Computed values

crystal	symmetry	case	functional	remark	result
CoGa2(010) surface	Fddd	4.3 Å film	optPBE-vdW	-	near-Fermi-level density of states (DOS, window half-width ≈ 0.2 eV) 0.718 states/eV per atom
YZrAs(100) surface	I4/mmm	8.1 Å film	r2SCAN+D3(BJ)	-	near-Fermi-level density of states (DOS, window half-width ≈ 0.2 eV) 0.959 states/eV per atom
Ni3Au2In2	R-3m	-	r²SCAN	-	near-Fermi-level density of states (DOS, window half-width ≈ 0.2 eV) 0.549 states/eV per atom
Ra2LuMoO6	Fm-3m	-	r²SCAN	-	near-Fermi-level density of states (DOS, window half-width ≈ 0.2 eV) 0.399 states/eV per atom
Co2PdSi2(100) surface	P4/mbm	13.2 Å film	vdW-DF-C09	-	near-Fermi-level density of states (DOS, window half-width ≈ 0.2 eV) 0.657 states/eV per atom
CoNi4	I4/m	(110) surface, 7.8 Å film	r2SCAN+rVV10	-	near-Fermi-level density of states (DOS, window half-width ≈ 0.2 eV) 1.049 states/eV per atom; spin polarization near the Fermi level -71.08 %; maximum site-projected spin moment 2.056 Bohr magnetons
SrPt2In2	C2/m	-	WC	-	near-Fermi-level density of states (DOS, window half-width ≈ 0.2 eV) 0.418 states/eV per atom
Ca3MgAg2	P4/mmm	-	r²SCAN	-	near-Fermi-level density of states (DOS, window half-width ≈ 0.2 eV) 0.776 states/eV per atom
Pd8AuIn2(001) surface	C2/m	18.1 Å film	r²SCAN	-	near-Fermi-level density of states (DOS, window half-width ≈ 0.2 eV) 0.527 states/eV per atom
Ru5Ni3(11-20) surface	P-6m2	5.3 Å film	r²SCAN	-	near-Fermi-level density of states (DOS, window half-width ≈ 0.2 eV) 1.588 states/eV per atom
V5RhPt4(110) surface	P4/mmm	3.8 Å film	HSE	-	near-Fermi-level density of states (DOS, window half-width ≈ 0.2 eV) 0.787 states/eV per atom
Pt2CuZn(100) surface	I4/mmm	9.9 Å film	GGA-PBEsol	-	near-Fermi-level density of states (DOS, window half-width ≈ 0.2 eV) 0.353 states/eV per atom
Nb2IrCo3	P63/mmc	(10-10) surface, 8.2 Å film	SG4	-	near-Fermi-level density of states (DOS, window half-width ≈ 0.2 eV) 1.295 states/eV per atom
LaCu2P2	P-3m1	-	DFT-LDA	-	near-Fermi-level density of states (DOS, window half-width ≈ 0.2 eV) 0.539 states/eV per atom
Ti2In2N(11-20) surface	R-3m	6.2 Å film	GGA-PBEsol	-	near-Fermi-level density of states (DOS, window half-width ≈ 0.2 eV) 0.642 states/eV per atom
CrIrAl2	Fm-3m	-	PBEsol+SOC	-	near-Fermi-level density of states (DOS, window half-width ≈ 0.2 eV) 0.631 states/eV per atom; maximum site-projected spin moment 2.603 Bohr magnetons; maximum absolute m_orb over all atomic sites 0.060 Bohr magnetons
Co4NiAl5	P4/mmm	-	GGA-PBEsol	-	near-Fermi-level density of states (DOS, window half-width ≈ 0.2 eV) 0.515 states/eV per atom; G_VRH 97.10 GPa; VRH Young's modulus 248.7 GPa; C11 294.7 GPa; C12 116.2 GPa; C13 164.3 GPa
NiCu(10-10) surface	P63/mmc	4.3 Å film	DFT-LDA	-	near-Fermi-level density of states (DOS, window half-width ≈ 0.2 eV) 1.227 states/eV per atom; spin polarization near the Fermi level -52.49 %; maximum site-projected spin moment 0.406 Bohr magnetons
Ni2TlSe2	I4/mmm	-	GGA-PBEsol	-	near-Fermi-level density of states (DOS, window half-width ≈ 0.2 eV) 0.946 states/eV per atom
Sr2Ca2In2N(110) surface	I41/amd	3.6 Å film	HSE	-	near-Fermi-level density of states (DOS, window half-width ≈ 0.2 eV) 0.715 states/eV per atom
tin arsenide (SnAs)	P63/mmc	-	HSE	-	near-Fermi-level density of states (DOS, window half-width ≈ 0.2 eV) 0.207 states/eV per atom; mean carrier speed at the Fermi energy 12.45 10⁵ m/s
ScPdGa(001) surface	Pnma	11.2 Å film	HSE	-	near-Fermi-level density of states (DOS, window half-width ≈ 0.2 eV) 0.575 states/eV per atom
LaIr4Ge6(001) surface	I-42m	13.4 Å film	DFT-LDA	-	near-Fermi-level density of states (DOS, window half-width ≈ 0.2 eV) 0.498 states/eV per atom
CoAl3	P42/mnm	(100) surface, 9.3 Å film	OFR2	-	near-Fermi-level density of states (DOS, window half-width ≈ 0.2 eV) 0.515 states/eV per atom
Mg2LaPd(110) surface	Cmcm	11.9 Å film	GGA-PBEsol	-	near-Fermi-level density of states (DOS, window half-width ≈ 0.2 eV) 0.771 states/eV per atom
Mg5La6Ag(100) surface	Cmmm	8.2 Å film	r²SCAN	-	near-Fermi-level density of states (DOS, window half-width ≈ 0.2 eV) 1.054 states/eV per atom
Hf2ZnC	P63/mmc	-	r2SCAN+SOC	-	near-Fermi-level density of states (DOS, window half-width ≈ 0.2 eV) 0.466 states/eV per atom
Fe4Co4PtNi	Amm2	(010) surface, 7.2 Å film	HSE	-	near-Fermi-level density of states (DOS, window half-width ≈ 0.2 eV) 0.226 states/eV per atom; spin polarization near the Fermi level -9.28 %; maximum site-projected spin moment 3.421 Bohr magnetons
cobalt ditelluride (CoTe2)	C2/m	-	r2SCAN+rVV10	-	near-Fermi-level density of states (DOS, window half-width ≈ 0.2 eV) 0.360 states/eV per atom
Zr6GeBi2(10-10) surface	P-62m	6.6 Å film	DFT-LDA	doubtful: the average over energy may be far from the value at the Fermi level itself, and can even change the other way	near-Fermi-level density of states (DOS, window half-width ≈ 0.2 eV) 1.073 states/eV per atom
TaNbMoP3	Amm2	(010) surface, 6.5 Å film	HSE	doubtful: the cells may differ in a second way, such as a distortion that only some of them made, so their differences needn't come from the stated change	near-Fermi-level density of states (DOS, window half-width ≈ 0.2 eV) 0.436 states/eV per atom
Ti4NiZn	P4/mmm	(110) surface, 4.2 Å film	r2SCAN+rVV10	-	near-Fermi-level density of states (DOS, window half-width ≈ 0.2 eV) 1.255 states/eV per atom